Crystal & Symmetry & System & Functional & Result \\
\hline
CMn2Si2Y2 & C2/m & - & r2SCAN & formation energy -0.65 eV/atom \\
lithium iron vanadium oxide (Li3FeV4O12) & C2 & - & r2SCAN+U & site magnetic moment (max.) 3.93 μB; saturation magnetization 0.00 T; magnetic energy difference ΔE = E_other − EFM (lowest-energy other order) -29 meV per magnetic atom \\
Gd5Mo2O12 & C2/m & - & Meep, on r2SCAN with the gap of HSE06 & extinction ratio of the wire-grid polarizer at 193 nm 19.9 dB; transmittance of the wire-grid polarizer at 193 nm 36 % \\
thallium scandium molybdenum oxide (TlScMo2O8) & P-3m1 & - & a photodiode's simulation (drift-diffusion, with HSE06's gap and AMSET on r2SCAN's bands) & bandwidth (BW) as a photodiode 0.28 GHz; efficiency-bandwidth product 0.28 GHz; J_sat 25.0 A/cm²; quantum efficiency η at λ = 193 nm 100 % \\
scandium bismuth selenide (Sc4Bi3Se) & P-6m2 & spin-orbit: if heavy & the Boltzmann equation for a metal (r2SCAN, scaled by Ziman's formula, with PBEsol's spin-orbit correction) & ρph(77 K) from Ziman's resistivity formula 6.84 uOhm cm \\
monoclinic O4SiSr2 & - & temperature: 300 & HSE06 & κL along the highest-κL direction (BTE, HSE06, 300 K) 2.04 W m⁻¹ K⁻¹; average isotopically pure lattice thermal conductivity at 300 K (BTE, HSE06) 1.66 W m⁻¹ K⁻¹; relative weight of the four-phonon channel in the scattering of phonons that carry heat, from HSE06-based Boltzmann transport at 300 K 11.9 %; thermal-conductivity-weighted median phonon mean free path at 300 K from HSE06 BTE calculations 12.6 nm; κ_lat (a axis, 300 K, HSE06 BTE) 1.52 W m⁻¹ K⁻¹; κph,b (300 K, HSE06 BTE) 2.04 W m⁻¹ K⁻¹ \\
Na4NiO8P2 & P21/c & - & r2SCAN+U & volume 13.0 Å3/atom \\
tantalum vanadium oxide (TaVO4) & I41md & (100) surface & r2SCAN & surface energy σ 0.94 J m⁻² \\
AgAsIn2Te2 & I-4m2 & - & r2SCAN, harmonic & lowest Γ-point optical phonon frequency (r2SCAN, negative if imaginary) 30 cm-1; r2SCAN frequency of the highest-lying Γ phonon before the LO-TO correction 204 cm-1; DFT (r2SCAN) frequency of the lowest-lying period-doubling lattice mode (imaginary taken as negative) 22 cm-1; max. imag. phonon freq. (r2SCAN, listed as negative, 0 if none) 0 cm-1; highest phonon frequency calculated with r2SCAN 213 cm-1; avg. phonon freq. (DFT, r2SCAN) 114 cm-1 \\
yttrium titanium niobium oxide (YTiNbO6) & P21/c & - & DD-RSH-CAM with spin-orbit coupling & theoretical E_gap 6.04 eV \\
strontium gold tantalum oxide (Sr2AuTaO6) & P21/m & - & HSE06 & HSE06 hole complexity factor 2.1; HSE06 hole effective mass along the lightest direction 4.65 m₀; HSE06-calculated hole mass mh along the highest-mass direction 9.16 m₀; minimum vertical separation between the two highest valence bands near the VBM (HSE06) 0.01 eV; assured HSE06 complexity factor for holes 0.3; assured hole density-of-states effective mass (HSE06) 2.24 m₀ \\
manganese iron chromium oxide (Mn2FeCr3O8) & R-3m & - & r2SCAN+U & Λ50 (r2SCAN+U phonon BTE, 300 K) 146.8 nm; four-phonon scattering fraction for heat-carrying modes at 300 K from the Boltzmann transport equation with r2SCAN+U 5.2 % \\